DFT results

Fe3Ni2 (C2/m), (100) surface, 5.8 Å film / PBE / surface energy: 2.12 J/m²
TiSi (Cmmm), (100) surface plane, 10.9 Å thin film / BLYP (remark: doubtful: it includes the strain energy of another functional's geometry) / surface energy: 0.92 J/m²
CuPt-ordered In0.5Ga0.5Sb, (11-20) surface plane, 11.4 Å thin film / LDA (remark: doubtful: it includes the strain energy of another functional's geometry) / surface energy: 0.57 J/m²
TiCo6Ge6 (P6/mmm), (10-11) surface, 11.4 Å film / r2SCAN (remark: doubtful: it includes the strain energy of another functional's geometry) / surface energy: 1.71 J/m²
YScInN3 (I4mm), (110) surface plane, 9.5 Å thin film / revTPSS (remark: doubtful: it includes the strain energy of another functional's geometry) / surface energy: 1.00 J/m²
PbSnS2 (Pmc21), (110) surface, 8.9 Å film / PBE / surface energy: 0.21 J/m²
NiCu3 (Pmmm), (110) surface plane, 8.3 Å thin film / MEAM (force field) / surface energy: 1.24 J/m²
TiVC2 (P4/mmm), (110) surface, 4.2 Å film / PBE (remark: doubtful: it includes the strain energy of another functional's geometry) / surface energy: 1.52 J/m²
Al6As5P (Cm), (010) surface plane, 18.1 Å thin film / PBE+D3(BJ) (remark: doubtful: it includes the strain energy of another functional's geometry) / surface energy: 0.99 J/m²
RuNiGe2 (P21), (001) surface plane, 9.5 Å thin film / PBEsol / surface energy: 2.15 J/m²
NiCo2Si6 (P-3m1), (11-20) surface plane, 7.5 Å thin film / SevenNet-l3i5 (machine-learned potential) / surface energy: 1.49 J/m²
rock-salt CdS, (110) surface plane, 5.7 Å thin film / PET-OMAD-S (machine-learned potential) / surface energy: 0.81 J/m²
Na4PdPtAs4 (C2/m), (100) surface plane, 6.8 Å thin film / PBE / surface energy: 0.25 J/m²
Mg2SnZn3S3Se3 (P31m), (10-10) surface plane, 18.1 Å thin film / LDA (remark: doubtful: it includes the strain energy of another functional's geometry) / surface energy: 0.35 J/m²
Al3P2As (P3m1), (11-20) surface plane, 7.8 Å thin film / PBEsol / surface energy: 0.90 J/m²
α-GeTe (R3m), (11-20) surface plane, 6.3 Å thin film / PET-MAD-S 1.6 (machine-learned potential) / surface energy: 0.45 J/m²
PtBi2 (I4/mmm), (100) surface, 5.1 Å film / MACE-MPA-0 (machine-learned potential) / surface energy: 0.56 J/m²
ScGaO3 (R3c), (11-20) surface plane, 10.3 Å thin film / PET-OMAD-S (machine-learned potential) / surface energy: 1.33 J/m²
ordered PtGe0.5Si0.5 (Pmn21), (100) surface plane, 5.4 Å thin film / PBE (remark: doubtful: it includes the strain energy of another functional's geometry) / surface energy: 1.24 J/m²
CoWP (Pnma), (010) surface plane, 3.8 Å thin film / PBE / surface energy: 2.26 J/m²
In4GaAs2Sb3 (Cm), (010) surface plane, 8.9 Å thin film / r2SCAN / surface energy: 0.44 J/m²
Si2CGe (Pmn21), (100) surface plane, 6.7 Å thin film / MACE-MPA-0 (machine-learned potential) / surface energy: 1.07 J/m²
MoAlSi (P3212), (0001) surface plane, 4.4 Å thin film / PET-MAD-S 1.6 (machine-learned potential) / surface energy: 2.26 J/m²
cinnabar CdTe, (10-10) surface plane, 5.2 Å thin film / MACE-MPA-0 (machine-learned potential) / surface energy: 0.04 J/m²
AuCuSn2 (P-3m1), (10-10) surface plane, 7.5 Å thin film / PBE / surface energy: 0.65 J/m²
vaesite (NiS2), (001) surface plane, 8.3 Å thin film / PBE (remark: doubtful: it includes the strain energy of another functional's geometry) / surface energy: 0.10 J/m²
Na3BiO4 (I-42m), (100) surface plane, 10.5 Å thin film / PBE / surface energy: 0.67 J/m²
hcp Cu (P63/mmc), (0001) surface, 10.3 Å film / r2SCAN / surface energy: 1.56 J/m² [experimental value: Cu (Fm-3m): mean surface energy = 1.67 J/m²]
M-YNbO4, (010) surface plane, 10.9 Å thin film / SevenNet-l3i5 (machine-learned potential) / surface energy: 0.98 J/m²
ZrTiN2O (Cc), (010) surface plane, 8.1 Å thin film / r2SCAN+rVV10 (remark: doubtful: it includes the strain energy of another functional's geometry) / surface energy: 1.65 J/m²
WSiC2 (R3m), (11-20) surface plane, 4.7 Å thin film / PBE / surface energy: 1.90 J/m²
NaNO2 (Imm2), (010) surface, 11.0 Å film / r2SCAN (remark: doubtful: it includes the strain energy of another functional's geometry) / surface energy: 0.40 J/m²